formula  case  functional  remark  result
AlMe2(OiPr) adsorbed on bare bixbyite In2O3(111)  non-dissociative adsorption, θ = 0.56 nm⁻²  r2SCAN+rVV10  not checked against measurements; counts from the monomer, though the vapour can be largely dimers; at best metastable, as a reacted form is lower in r2SCAN+rVV10  E_ads (negative for stable adsorption) -3.27 eV
Al(CH3CH(CH3)O)(N(CH3)2)2 adsorbed on Al-terminated γ-TiAl(110)  -  optB88-vdW//rev-vdW-DF2  the same calculation in rev-vdW-DF2 missed its lab check  adsorption energy (negative values indicate binding) -3.18 eV; formation energy relative to Al(s), CH4(g), H2O(g), NH3(g) and H2(g) 1.14 eV
HNEtMe adsorbed on bare Ge(100), with buckled dimers (p(2×2))  non-dissociative adsorption, θ = 0.78 nm⁻²  RPBE-D3//r2SCAN+rVV10  the same calculation in r2SCAN+rVV10 missed its lab check  E_ads (negative for stable adsorption) -1.23 eV
ethylenediamine adsorbed on hydroxylated α-Al2O3(0001), with 15.3 bridging OH per nm²  coverage 0.73 per nm², intact  r2SCAN+rVV10  not checked against measurements  E_ads (negative for stable adsorption) -0.89 eV
Rh(acac)(cod) adsorbed on Rh(111) precovered with 1.3 acac per nm²  1.57 nm² cell, acac: acetylacetonate, cod: 1,5-cyclooctadiene  optB88-vdW//rev-vdW-DF2  the same calculation in rev-vdW-DF2 missed its lab check on clean surfaces  adsorption energy (negative values indicate binding) -2.54 eV; change in adsorbate binding energy from the clean surface (positive = weakened, negative = strengthened) 0.20 eV
EtCOOH adsorbed on β-Si3N4(0001) with 6.0 F and 6.0 NH per nm²  non-dissociative adsorption, θ = 0.67 nm⁻²  rev-vdW-DF2//r2SCAN+rVV10  not checked against measurements  E_ads (negative for stable adsorption) -0.65 eV
pyridine adsorbed on α-cristobalite SiO2(101) with 4.9 Si-CH3 per nm²  non-dissociative adsorption, θ = 0.61 nm⁻²  ωB97M-V//r2SCAN+rVV10  not checked against measurements  E_ads (negative for stable adsorption) -0.39 eV
HfCp(NMe2)3 adsorbed on bare Cu(111)  coverage 0.67 per nm², intact  rev-vdW-DF2  the same calculation in r2SCAN+rVV10 missed its lab check  E_ads (negative for stable adsorption) -0.99 eV
MoCl5 on Si(100)(2×1) with a single OH and a single H on each dimer, the OH groups aligned on one side of the row  non-dissociative adsorption, θ = 0.85 nm⁻²  r2SCAN+rVV10  not checked against measurements; the gap nearly closes, so it's sensitive to the cell and method  E_ads (negative for stable adsorption) -1.40 eV
AlHI2 adsorbed on the Mo (110) facet  -  RPBE//rev-vdW-DF2  the same calculation in rev-vdW-DF2 missed its lab check; a bond is so stretched that an adsorbate may be little more than its pieces; some starts fell apart, so it may be short-lived  adsorption energy (negative values indicate binding) -2.84 eV; formation energy relative to Al(s), HI(g) and H2(g) -4.28 eV
pyridine adsorbed on hydroxylated monoclinic HfO2(-111), with 2.3 terminal OH, 2.3 bridging OH and 2.3 H2O per nm²  non-dissociative adsorption, θ = 0.76 nm⁻²  rev-vdW-DF2//r2SCAN+rVV10  not checked against measurements  E_ads (negative for stable adsorption) -1.08 eV
CH3CH(CH3)CHC(CH3)CH3 adsorbed on the Ru (10-15) facet  -  RPBE//rev-vdW-DF2  the same calculation in rev-vdW-DF2 missed its lab check  adsorption energy (negative values indicate binding) -0.34 eV; formation energy with CH4(g) and H2(g) as reference states 5.64 eV
AlMe3 adsorbed on a free monolayer of MoSe2  non-dissociative adsorption, θ = 0.66 nm⁻²  rev-vdW-DF2//r2SCAN+rVV10  not checked against measurements; counts from the monomer, though the vapour can be largely dimers  E_ads (negative for stable adsorption) -0.50 eV
HfCl4 adsorbed on H-terminated diamond(111) (one H per surface C)  non-dissociative adsorption, θ = 1.14 nm⁻²  rev-vdW-DF2//r2SCAN+rVV10  not checked against measurements  E_ads (negative for stable adsorption) -0.34 eV
SiH3(NEt2) adsorbed on bare W(110)  coverage 0.88 per nm², intact  r2SCAN+rVV10  this method missed its lab check  E_ads (negative for stable adsorption) -3.82 eV
H2S on the fluorinated β-Ga2O3(010) surface carrying 2.9 terminal and 8.7 bridging F atoms per nm²  non-dissociative adsorption, θ = 0.73 nm⁻²  RPA+rSE@PBEsol//r2SCAN+rVV10  not checked against measurements; the surface is metastable, as it has a lower form  E_ads (negative for stable adsorption) -1.11 eV